Calculations on Cs2AuAs (Cmcm) with r2SCAN yield a polycrystalline shear wave velocity of 0.982 km s⁻¹ and a Debye temperature ΘD from the average sound velocity of 98.61 K.

With r2SCAN, we obtain for NiAs-type TiTe (P63/mmc) (at 3 GPa) a near-Fermi-level density of states (DOS, window half-width ≈ 0.2 eV) of 0.670 states/eV per atom and a mean Fermi velocity ⟨vF⟩ of 2.156 10⁵ m/s.

With PBEsol, we obtain for AgCNSe (Pnnm) (same cell size and shape as AgCNS) an absorption edge at α = 10 μm⁻¹ of 2.881 eV, a reflectance (589 nm) of 20.20 %, an optical constant n at 589 nm of 2.633, a 589 nm extinction coefficient of 0.020, an optical constant n at 193 nm of 1.918 and a 193 nm extinction coefficient of 1.060.

Calculations on CoSn4 (Ccce) (same cell size and shape as AuSn4) with r2SCAN (remark: doubtful) yield a near-Fermi-level density of states (DOS, window half-width ≈ 0.2 eV) of 0.633 states/eV per atom.

Calculations on HfZrIr6B (F-43m) with PBEsol yield a mean atomic volume of 14.3 A^3/atom.

With PBEsol, we obtain for AgNa2VSe4 (I-42m) (same cell size and shape as KNa2VSe4) an orientationally averaged effective hole mass (harmonic average) of 0.578 m₀.

Calculations on CrPt3 (P63/mmc) (spins 90° spiral) with PBEsol yield a net spin moment of 0.00 μB per atom. Measurements on CrPt3 (Cu3Au type, Pm-3m) find a saturation moment per atom of 0.545 μB (0 K, ordered state).

Calculations on C6F8O4 (P-1) (pressure: 1.5 GPa) with HSE06+D3(BJ) yield a computed Eg (direct) of 4.572 eV.

With HSE06, we obtain for Cd3Hg2S3Te2 (I-4m2) a computed VBM–CBM gap of 0.72 eV.

Calculations on ordered Al0.625Ga0.375N (C222) (+1.5% [100] uniaxial strain, lateral dimensions fixed) with PBEsol yield an electron effective mass m* of 0.33 m₀.

Calculations on Ti3Sn (Pm-3m) (+2.25% shear strain between [110] and [001]) with OFR2 yield a near-Fermi-level density of states (DOS, window half-width ≈ 0.2 eV) of 1.325 states/eV per atom, an energy relative to the unstrained structure of 2.703 meV per atom and a shearing stress of 2.170 GPa.

Calculations on KLaBr4 (P4/mmm) with BEEF-vdW yield a Hill shear modulus of 9.73 GPa, an E_VRH of 25.61 GPa, an elastic modulus C11 of 43.82 GPa, an elastic modulus C12 of 27.05 GPa and an elastic modulus C13 of 9.98 GPa.

With PBEsol, we obtain for PtCo2PdNi4 (P-4m2) a formation energy of -0.01 eV/atom.

With PET-MAD-S 1.6 (machine-learned potential), we obtain for WO3 (P4/nmm) (+1.5% shear strain between [001] and [100]) an energy relative to the unstrained structure of 0.552 meV per atom and a shearing stress of 0.827 GPa.

Calculations on C10H4Cl2N4Se4 (P2_1/c) (same cell size and shape as C10H4Cl2N4S4) with r2SCAN+D3(BJ) yield an electron effective mass m* of 0.68 m₀.

With MS-PBEl, we obtain for Lu3Fe2Co6Ni (R-3m) a near-Fermi-level density of states (DOS, window half-width ≈ 0.4 eV) of 0.730 states/eV per atom, a spin polarisation near the Fermi level of -47.61 % and a maximum spin magnetic moment on a single atom of 2.635 μ_B.